When Mg₂Si₅N₈ (#9) (start: r²SCAN) is calculated with GW (G₀W₀@r2SCAN), the computed band gap is 5.43 eV.
When a (12̄1) slab of Zr₁₃Zn₂ (#2) is calculated with r2SCAN meta-GGA, the surface energy is 1.68 J/m2.
When a (110) slab of AgZn₂InTe₄ (#121) is calculated with r2SCAN meta-GGA, the surface energy is 0.29 J/m2.
When a (131) slab of MgPt₄Cu (#65) is calculated with r2SCAN meta-GGA, the adsorption energy of CH3 by r2SCAN is 0.41 eV.
When ScIn₃S₆ (#146) is calculated with r2SCAN meta-GGA, the volume is 22.1 Å³/atom.
When a (001) slab of LiIr₄Al₃ (#139) is calculated with r2SCAN meta-GGA (remark: on the LiAl side of (001), O next to Al, H to Ir), the energy of H2O's fragments side by side in r2SCAN is -1.70 eV.
When BaAu5 (P6/mmm) is calculated with r2SCAN meta-GGA, the net moment is 0.00 μB/atom.
When Mn₂VAl (#225) is calculated with r2SCAN meta-GGA, the density is 5.62 g/cm³, the energy above competing phases is -32 meV/atom, the cohesive energy is 4.04 eV/atom and the states at Fermi level is 0.42 per eV per atom.
We ran DD-r2SCANH with spin-orbit coupling on AgSbP2Te6 (R-3) and found that its excess of the least direct gap over the band gap by DD-r2SCANH is 0.14 eV.
We ran RPBE on a (103) slab of LiLaAuGe₂ (#119) and found that its adsorption energy of N by RPBE is -0.44 eV.
We ran r2SCAN+D4 on AgGaP₂S₆ (#5) and found that its energy of formation is -0.40 eV/atom.
We ran r2SCAN meta-GGA on a (201̄) slab of Hf₂NiGa₃ (#8) and found that its adsorption energy of H by r2SCAN is -0.50 eV, its adsorption energy of N by r2SCAN is -1.95 eV and its adsorption energy of H less that of N by r2SCAN is 1.45 eV.
When H at an interstitial site in ErPdSn (#189) is calculated with r2SCAN meta-GGA (remark: 4f moments left out), the binding energy of one added H atom is 0.61 eV, the volume that one added H atom takes up is 1.9 Å³ and the change of the cell's net moment with one H atom added is 0.00 μB.
When a (102) slab of CaAg₂Bi₂ (#129) is calculated with r2SCAN meta-GGA, the surface energy is 0.40 J/m2.
We ran r2SCAN meta-GGA on Zr₂CoCuGe₂ (#156) and found that its bulk modulus is 148 GPa.
When a (110) slab of NiPdGe (#129) (no spin) is calculated with r2SCAN meta-GGA, the surface energy is 1.51 J/m2.
We ran HSE06 hybrid DFT on RbYTe2 (P63/mmc) and found that its computed least direct gap is 2.92 eV and its computed band gap with spin-orbit coupling is 1.78 eV.
When LaAg₂Ga₃ (#191) is calculated with r2SCAN meta-GGA, the volume is 19.8 Å³/atom.
When Lu₆TaBi₂ (#189) is calculated with r2SCAN meta-GGA, the bulk modulus is 62 GPa.
We ran r2SCAN meta-GGA on ThOs₂SiC (#63) and found that its volume is 15.9 Å³/atom.
We ran r2SCAN+rVV10 on NdMnSi₂ (#63) and found that its bulk modulus is 88 GPa.
When zinc oxide (ZnO) is calculated with r2SCAN+rVV10, the energy of formation is -1.66 eV/atom. Measurements on it find a formation enthalpy of -350.5 kJ/mol (wurtzite, 298.15 K).
We ran r2SCAN+rVV10 on strontium digallide (SrGa₂) (#191) and found that its elongation of the equilibrium shape is 1, its flatness of the equilibrium shape is 1.06, its mean surface energy of the equilibrium shape is 0.985 J/m², its formation energy of a 5 nm particle is -0.402 eV per atom and its sphericity of the equilibrium shape is 0.92.
We ran r2SCAN meta-GGA on B at an interstitial site in Hf₂Al₃C₄ (#194) and found that its binding energy of one added B atom is -3.78 eV, its volume that one added B atom takes up is 4.0 Å³ and its change of the cell's net moment with one B atom added is 0.00 μB.
We ran r2SCAN meta-GGA on Heusler Rh₂MnGe (#225) and found that its energy of the cheapest swap of two unlike atoms is 0.98 eV.
We ran r2SCAN meta-GGA on L21 ScCu₂Al and found that its energy above competing phases is -17 meV/atom and its states at Fermi level is 0.37 per eV per atom.
We ran r2SCAN+rVV10 on YAuTe₂ (#8) and found that its energy of formation is -1.03 eV/atom.
We ran r2SCAN meta-GGA on a (211) slab of HfVW (#74) and found that its surface energy is 2.73 J/m2.
When a (100) slab of zircon-type dysprosium arsenate is calculated with r2SCAN meta-GGA, the surface energy is 0.73 J/m2.
When Ca₂Mn₂Ni₁₅ (#166) is calculated with r2SCAN meta-GGA, the net moment is 0.86 μB/atom.
When Cs3Mg2F7 (I4/mmm) is calculated with HSE06 hybrid DFT, the computed least direct gap is 8.72 eV.
When lanthanum copper oxysulfide (LaCuOS) (#129) is calculated with HSE06 hybrid DFT, the net moment is 0.00 μB/atom.